According to optB86b-vdW on r2SCAN geometries, vacancy-mediated migration of hafnium in Ni₂Si (space group Pnma) (Ni sublattice, paired with V_Ni, lattice parameters b < a < c) (remark: not checked against measurements) has a solute-vacancy binding energy (positive if they attract) of 0.39 eV.

According to PBEsol on r2SCAN geometries, vacancy-mediated migration of tin in ScAl (space group Pm-3m) (occupying the Al lattice site, associated with a missing Al atom) (remark: not checked against measurements) has a solute-vacancy binding energy (positive if they attract) of 0.18 eV.

At the r²SCAN level, vacancy-mediated migration of zirconium in Ni₂Al₃ (space group P-3m1) (occupying the Al lattice site, associated with a missing Al atom) (remark: not checked against measurements; the host rearranges differently round the pair and the lone vacancy; in the lowest pair an atom of Ni has filled the Al vacancy and left its own site empty) shows a solute-vacancy binding energy (positive if they attract) of 0.97 eV.

At the optB86b-vdW on r2SCAN geometries level, vacancy-mediated migration of iron in TiSi₂ (space group Cmcm) (substituting for Ti, with an Ti vacancy partner, cell setting a < c < b) (remark: not checked against measurements) shows a solute-vacancy binding energy (positive if they attract) of 0.07 eV.

At the PBEsol on r2SCAN geometries level, vacancy-mediated migration of scandium in Nb₄N₃ (space group I4/mmm) (occupying the Nb lattice site, associated with a missing Nb atom) (remark: not checked against measurements) shows a solute-vacancy binding energy (positive if they attract) of 0.06 eV.

According to PBEsol on r2SCAN geometries, vacancy-mediated migration of cadmium in TaN (space group P-62m) (occupying the Ta lattice site, associated with a missing Ta atom) (remark: not checked against measurements; may not be converged with the cell's size) has a solute-vacancy binding energy (positive if they attract) of 0.22 eV.

At the optB86b-vdW on r2SCAN geometries level, Pt migration by the vacancy mechanism in Ru2Al3 (space group I4/mmm) (on Ru's site, paired with a vacancy of Ru) (remark: not checked against measurements) shows a solute-vacancy binding energy (positive if they attract) of 0.18 eV.

At the r²SCAN level, Rh migration by the vacancy mechanism in RuSi (space group Pm-3m) (on Si's site, paired with a vacancy of Si) (remark: not checked against measurements) shows a solute-vacancy binding energy (positive if they attract) of -0.04 eV.